Simulation summary

compound & space group & theory & result \\
\hline
KICl$_4$ & I4/mcm & r2SCAN+rVV10 shifted to the HSE06 gap & real part of the refractive index at 589 nm with the electric field perpendicular to c 2.01; refractive index along the c axis at 589 nm 2.36 \\
TiGdBa$_3$S$_6$ & R-3c & r2SCAN+rVV10 shifted to the HSE06 gap & real part of the refractive index at 589 nm with the electric field perpendicular to c 2.52; refractive index along the c axis at 589 nm 3.01 \\
MgFe$_4$P$_4$O$_{16}$ & P-1 & r2SCAN+U shifted to the HSE06 gap & refractive index at 589 nm in a direction 5° from the b axis 1.68; index of refraction at 589 nm for light polarized perpendicular to the ab-plane 1.75; refractive index at 589 nm nearly normal to the bc plane 1.77 \\
WBi$_2$O$_6$ & Aea2 & r2SCAN shifted to the HSE06 gap & RI at 589 nm (along a) 2.43; refractive index for 589 nm light polarised parallel to the b-axis 2.45; refractive index along the c axis at 589 nm 2.38 \\